First-principles data

Task: estimate the r2SCAN+rVV10 result for a shorted capacitor of tetragonal (P4mm) BaTiO3 (001) between Pt(001) electrodes (21 cation planes thick, ending in BaO, fcc Pt strained to fit the film, abrupt single-domain model, at the interface that the polarization points toward) (remark: not checked against measurements).
Answer: distance between the film's outermost cation plane and the first electrode plane 3.12 Å, buckling of the first electrode layer 0.04 Å, Q_Bader/A of the electrode's nearer half -1.75 e/nm², average net charge on the film's outermost oxygen atoms from Bader analysis -1.23 e and maximum height of the film's O atoms above its outermost cation plane -0.17 Å

Q: What does r2SCAN+rVV10 give for a short-circuited W(110)/Hf₀.₅Zr₀.₅O₂(001)/W(110) capacitor with a polar Pca2_1 film (8 cation planes thick, ordered alloy, bcc W strained to fit the film, abrupt single-domain model, polarization counted from cubic fluorite, with 1/6 O removed for each outermost cation at its top interface, polarized toward the top interface, at the interface that the polarization points toward) (remark: not checked against measurements)?
A: The distance between the film's outermost cation plane and the first electrode plane is 2.51 Å, the buckling of the first electrode layer is 0.31 Å, the Q_Bader/A of the electrode's nearer half is -1.02 e/nm², the average net charge on the film's outermost oxygen atoms from Bader analysis is -1.26 e and the maximum height of the film's O atoms above its outermost cation plane is 0.85 Å.

Q: What does r2SCAN+rVV10 give for a shorted capacitor of polar (Pca21) Hf0.5Zr0.5O2 (111) between Pt(111) electrodes (4 cation planes thick, ordered alloy, fcc Pt strained to fit the film, abrupt single-domain model, polarization counted from cubic fluorite, at the interface that the polarization points toward) (remark: not checked against measurements; an electrode reconstructed)?
A: The distance between the film's outermost cation plane and the first electrode plane is 2.78 Å, the buckling of the first electrode layer is 0.31 Å, the Q_Bader/A of the electrode's nearer half is -1.71 e/nm², the average net charge on the film's outermost oxygen atoms from Bader analysis is -1.24 e and the maximum height of the film's O atoms above its outermost cation plane is 0.83 Å.

Task: estimate the r2SCAN+rVV10 result for a short-circuited Ti(0001)/Hf₀.₅Zr₀.₅O₂(111)/Ti(0001) capacitor with a polar Pca2_1 film (6 cation planes thick, ordered alloy, hcp Ti strained to fit the film, abrupt single-domain model, polarization counted from cubic fluorite, at the interface that the polarization points toward) (remark: not checked against measurements; the electrode is strained by up to 7.9%; an electrode reconstructed).
Answer: distance between the film's outermost cation plane and the first electrode plane 2.70 Å, buckling of the first electrode layer 1.62 Å, Q_Bader/A of the electrode's nearer half 4.30 e/nm², average net charge on the film's outermost oxygen atoms from Bader analysis -1.40 e and maximum height of the film's O atoms above its outermost cation plane 1.52 Å

Q: What does r2SCAN+rVV10 give for a metal–ferroelectric–metal stack (P4mm PbTiO₃ (001) film, NiAl (001) electrodes with Ni termination, short-circuited) (17 cation planes thick, ending in PbO, CsCl-type NiAl strained to fit the film, abrupt single-domain model, at the interface that the polarization points away from) (remark: not checked against measurements)?
A: The distance between the film's outermost cation plane and the first electrode plane is 2.41 Å, the buckling of the first electrode layer is 0.23 Å, the Q_Bader/A of the electrode's nearer half is 1.98 e/nm², the average net charge on the film's outermost oxygen atoms from Bader analysis is -1.18 e and the maximum height of the film's O atoms above its outermost cation plane is 0.47 Å.

Q: What does r2SCAN+rVV10 give for a shorted capacitor of polar (Pca21) HfO2 (111) between N-ended VN(111) electrodes (6 cation planes thick, rock-salt VN strained to fit the film, abrupt single-domain model, polarization counted from cubic fluorite, at the interface that the polarization points toward) (remark: not checked against measurements; the electrode is strained by up to 7.3%; an electrode reconstructed)?
A: The distance between the film's outermost cation plane and the first electrode plane is 3.20 Å, the buckling of the first electrode layer is 2.61 Å, the Q_Bader/A of the electrode's nearer half is -1.48 e/nm², the average net charge on the film's outermost oxygen atoms from Bader analysis is -1.28 e and the maximum height of the film's O atoms above its outermost cation plane is 1.43 Å.

Task: estimate the r2SCAN+rVV10 result for ferroelectric orthorhombic (Pca2_1) Hf₀.₅Zr₀.₅O₂(001) sandwiched between short-circuited Ta(001) electrodes (8 cation planes thick, ordered alloy, bcc Ta strained to fit the film, abrupt single-domain model, polarization counted from cubic fluorite, at the interface that the polarization points toward) (remark: not checked against measurements; the film reconstructed here).
Answer: distance between the film's outermost cation plane and the first electrode plane 2.51 Å, buckling of the first electrode layer 0.40 Å, Q_Bader/A of the electrode's nearer half 2.54 e/nm², average net charge on the film's outermost oxygen atoms from Bader analysis -1.37 e and maximum height of the film's O atoms above its outermost cation plane 1.07 Å

Task: estimate the r2SCAN+rVV10 result for a short-circuited capacitor of tetragonal P4mm PbTiO₃(001) with TiN(001) electrodes (16 cation planes thick, ending in TiO2 below and PbO above, rock-salt TiN strained to fit the film, abrupt single-domain model, polarized toward the top interface, at the interface that the polarization points away from) (remark: not checked against measurements; the electrode is strained by up to 8.1%).
Answer: distance between the film's outermost cation plane and the first electrode plane 2.43 Å, buckling of the first electrode layer 0.32 Å, Q_Bader/A of the electrode's nearer half 3.65 e/nm², average net charge on the film's outermost oxygen atoms from Bader analysis -1.23 e and maximum height of the film's O atoms above its outermost cation plane 0.39 Å

Q: What does r2SCAN+rVV10 give for a T-phase (P4mm) KNbO₃ (001) layer between two grounded Au (001) contacts (17 cation planes thick, ending in NbO2, fcc Au strained to fit the film, abrupt single-domain model, at the interface that the polarization points away from) (remark: not checked against measurements)?
A: The distance between the film's outermost cation plane and the first electrode plane is 2.94 Å, the buckling of the first electrode layer is 0.07 Å, the Q_Bader/A of the electrode's nearer half is -0.57 e/nm², the average net charge on the film's outermost oxygen atoms from Bader analysis is -1.21 e and the maximum height of the film's O atoms above its outermost cation plane is 0.15 Å.

Task: estimate the r2SCAN+rVV10 result for a shorted ferroelectric capacitor of (001)-oriented HfO₂ (space group Pca2_1) with SrO-terminated SrVO₃(001) electrodes (8 cation planes thick, cubic perovskite SrVO3 strained to fit the film, abrupt single-domain model, polarization counted from cubic fluorite, at the interface that the polarization points toward) (remark: not checked against measurements; the electrode is strained by up to 7.2%).
Answer: distance between the film's outermost cation plane and the first electrode plane 2.31 Å, buckling of the first electrode layer 0.60 Å, Q_Bader/A of the electrode's nearer half -1.37 e/nm², average net charge on the film's outermost oxygen atoms from Bader analysis -1.34 e and maximum height of the film's O atoms above its outermost cation plane 0.25 Å

Q: What does r2SCAN+rVV10 give for a shorted capacitor of polar (Pca21) Hf0.5Zr0.5O2 (111) between Cu(111) electrodes (6 cation planes thick, ordered alloy, fcc Cu strained to fit the film, abrupt single-domain model, polarization counted from cubic fluorite, at the interface that the polarization points away from) (remark: not checked against measurements; the electrode is strained by up to 5.7%)?
A: The distance between the film's outermost cation plane and the first electrode plane is 2.95 Å, the buckling of the first electrode layer is 0.45 Å, the Q_Bader/A of the electrode's nearer half is 1.18 e/nm², the average net charge on the film's outermost oxygen atoms from Bader analysis is -1.29 e and the maximum height of the film's O atoms above its outermost cation plane is 1.23 Å.

Q: What does r2SCAN+rVV10 give for a wurtzite-type AlN(0001) capacitor with O-terminated RuO₂(100) electrodes at zero bias (8 cation planes thick, rutile RuO2 strained to fit the film, single domain, at the interface that the polarization points away from) (remark: not checked against measurements; an electrode reconstructed; an interface reacted)?
A: The distance between the film's outermost cation plane and the first electrode plane is 0.99 Å, the buckling of the first electrode layer is 2.32 Å, the Q_Bader/A of the electrode's nearer half is -5.07 e/nm², the average net charge on the film's outermost nitrogen atoms from Bader analysis is -1.48 e and the maximum height of the film's N atoms above its outermost cation plane is 2.44 Å.

Q: What does r2SCAN+rVV10 give for a wurtzite Al₀.₆₇Sc₀.₃₃N(0001) film sandwiched between two Pt(111) electrodes under short-circuit boundary conditions (12 cation planes thick, ordered alloy with zigzag chains of the rarer cation, fcc Pt strained to fit the film, abrupt single-domain model, at the interface that the polarization points away from) (remark: not checked against measurements)?
A: The distance between the film's outermost cation plane and the first electrode plane is 2.57 Å, the buckling of the first electrode layer is 0.40 Å, the Q_Bader/A of the electrode's nearer half is 0.65 e/nm², the average net charge on the film's outermost nitrogen atoms from Bader analysis is -1.82 e and the maximum height of the film's N atoms above its outermost cation plane is 0.50 Å.

Task: estimate the r2SCAN+rVV10 result for a wurtzite Al₀.₆₇Sc₀.₃₃N(0001) film sandwiched between two Nb(110) electrodes under short-circuit boundary conditions (8 cation planes thick, ordered alloy with zigzag chains of the rarer cation, bcc Nb strained to fit the film, abrupt single-domain model, at the interface that the polarization points away from) (remark: not checked against measurements; the electrode is strained by up to 5.1%).
Answer: distance between the film's outermost cation plane and the first electrode plane 2.51 Å, buckling of the first electrode layer 0.44 Å, Q_Bader/A of the electrode's nearer half 4.73 e/nm², average net charge on the film's outermost nitrogen atoms from Bader analysis -2.12 e and maximum height of the film's N atoms above its outermost cation plane 0.88 Å

Task: estimate the r2SCAN+rVV10 result for a shorted capacitor of polar (Pca21) Hf0.5Zr0.5O2 (001) between N-ended VN(111) electrodes (8 cation planes thick, ordered alloy, rock-salt VN strained to fit the film, abrupt single-domain model, polarization counted from cubic fluorite, at the interface that the polarization points away from) (remark: not checked against measurements; an electrode reconstructed).
Answer: distance between the film's outermost cation plane and the first electrode plane 3.74 Å, buckling of the first electrode layer 1.81 Å, Q_Bader/A of the electrode's nearer half 2.16 e/nm², average net charge on the film's outermost oxygen atoms from Bader analysis -1.19 e and maximum height of the film's O atoms above its outermost cation plane 1.72 Å

Task: estimate the r2SCAN+rVV10 result for a metal–ferroelectric–metal stack (P4mm BaTiO₃ (001) film, RuAl (001) electrodes with Ru termination, short-circuited) (16 cation planes thick, ending in TiO2 below and BaO above, CsCl-type RuAl strained to fit the film, abrupt single-domain model, polarized away from the top interface, at the interface that the polarization points toward) (remark: not checked against measurements; the electrode is strained by up to 5.9%).
Answer: distance between the film's outermost cation plane and the first electrode plane 1.92 Å, buckling of the first electrode layer 0.00 Å, Q_Bader/A of the electrode's nearer half 0.80 e/nm², average net charge on the film's outermost oxygen atoms from Bader analysis -1.20 e and maximum height of the film's O atoms above its outermost cation plane -0.14 Å

Task: estimate the r2SCAN+rVV10 result for a shorted capacitor of tetragonal (P4mm) PbTiO3 (001) between Ru-ended RuAl(001) electrodes (17 cation planes thick, ending in TiO2, CsCl-type RuAl strained to fit the film, abrupt single-domain model, at the interface that the polarization points toward) (remark: not checked against measurements; the electrode is strained by up to 8.0%).
Answer: distance between the film's outermost cation plane and the first electrode plane 1.87 Å, buckling of the first electrode layer 0.00 Å, Q_Bader/A of the electrode's nearer half -0.40 e/nm², average net charge on the film's outermost oxygen atoms from Bader analysis -1.20 e and maximum height of the film's O atoms above its outermost cation plane -0.25 Å

Task: estimate the r2SCAN+rVV10 result for a short-circuited ZrB₂(0001)/AlN(0001)/ZrB₂(0001) capacitor with a wurtzite film and B-terminated electrodes (8 cation planes thick, AlB2-type ZrB2 strained to fit the film, abrupt single-domain model, at the interface that the polarization points away from) (remark: not checked against measurements).
Answer: distance between the film's outermost cation plane and the first electrode plane 2.42 Å, buckling of the first electrode layer 0.44 Å, Q_Bader/A of the electrode's nearer half 5.64 e/nm², average net charge on the film's outermost nitrogen atoms from Bader analysis -2.29 e and maximum height of the film's N atoms above its outermost cation plane 0.58 Å

Q: What does r2SCAN+rVV10 give for a shorted capacitor of wurtzite AlN (0001) between Si-ended NiSi2(111) electrodes (8 cation planes thick, fluorite-type NiSi2 strained to fit the film, abrupt single-domain model, at the interface that the polarization points toward) (remark: not checked against measurements; the electrode is strained by up to 5.8%; an electrode reconstructed)?
A: The distance between the film's outermost cation plane and the first electrode plane is 2.37 Å, the buckling of the first electrode layer is 0.02 Å, the Q_Bader/A of the electrode's nearer half is -5.86 e/nm², the average net charge on the film's outermost nitrogen atoms from Bader analysis is -2.39 e and the maximum height of the film's N atoms above its outermost cation plane is -0.61 Å.

Q: What does r2SCAN+rVV10 give for a T-phase (P4mm) BaTiO₃ (001) layer between two grounded Rh (001) contacts (16 cation planes thick, ending in TiO2 below and BaO above, fcc Rh strained to fit the film, abrupt single-domain model, polarized toward the top interface, at the interface that the polarization points away from) (remark: not checked against measurements)?
A: The distance between the film's outermost cation plane and the first electrode plane is 2.12 Å, the buckling of the first electrode layer is 0.00 Å, the Q_Bader/A of the electrode's nearer half is 1.03 e/nm², the average net charge on the film's outermost oxygen atoms from Bader analysis is -1.16 e and the maximum height of the film's O atoms above its outermost cation plane is 0.09 Å.

Task: estimate the r2SCAN+rVV10 result for a shorted capacitor of tetragonal (P4mm) PbTiO3 (001) between Pt(001) electrodes (9 cation planes thick, ending in TiO2, fcc Pt strained to fit the film, abrupt single-domain model, at the interface that the polarization points toward) (remark: not checked against measurements).
Answer: distance between the film's outermost cation plane and the first electrode plane 2.03 Å, buckling of the first electrode layer 0.00 Å, Q_Bader/A of the electrode's nearer half -1.69 e/nm², average net charge on the film's outermost oxygen atoms from Bader analysis -1.18 e and maximum height of the film's O atoms above its outermost cation plane -0.33 Å

Task: estimate the r2SCAN+rVV10 result for a wurtzite GaN(0001) thin film sandwiched between WSi₂(110) electrodes under short-circuit conditions (8 cation planes thick, tetragonal WSi2 strained to fit the film, abrupt single-domain model, at the interface that the polarization points away from) (remark: not checked against measurements; the electrode is strained by up to 6.1%; an electrode reconstructed).
Answer: distance between the film's outermost cation plane and the first electrode plane 2.76 Å, buckling of the first electrode layer 1.36 Å, Q_Bader/A of the electrode's nearer half 5.40 e/nm², average net charge on the film's outermost nitrogen atoms from Bader analysis -1.69 e and maximum height of the film's N atoms above its outermost cation plane 0.85 Å

Q: What does r2SCAN+rVV10 give for a shorted capacitor of wurtzite Al0.75Y0.25N (0001) between Si-ended CoSi2(111) electrodes (8 cation planes thick, ordered alloy with zigzag chains of the rarer cation, fluorite-type CoSi2 strained to fit the film, abrupt single-domain model, at the interface that the polarization points toward) (remark: not checked against measurements; an electrode reconstructed)?
A: The distance between the film's outermost cation plane and the first electrode plane is 2.32 Å, the buckling of the first electrode layer is 0.11 Å, the Q_Bader/A of the electrode's nearer half is -4.75 e/nm², the average net charge on the film's outermost nitrogen atoms from Bader analysis is -2.27 e and the maximum height of the film's N atoms above its outermost cation plane is -0.35 Å.

Task: estimate the r2SCAN+rVV10 result for a short-circuited Ru(0001)/Hf₀.₅Zr₀.₅O₂(111)/Ru(0001) capacitor with a polar Pca2_1 film (6 cation planes thick, ordered alloy, hcp Ru strained to fit the film, abrupt single-domain model, polarization counted from cubic fluorite, with 1/2 H added for each outermost cation at its top interface, polarized away from the top interface, at the interface that the polarization points away from) (remark: not checked against measurements).
Answer: distance between the film's outermost cation plane and the first electrode plane 3.03 Å, buckling of the first electrode layer 0.15 Å, Q_Bader/A of the electrode's nearer half 2.35 e/nm², average net charge on the film's outermost hydrogen atoms from Bader analysis -0.30 e, average net charge on the film's outermost oxygen atoms from Bader analysis -1.24 e and maximum height of the film's H atoms above its outermost cation plane 1.62 Å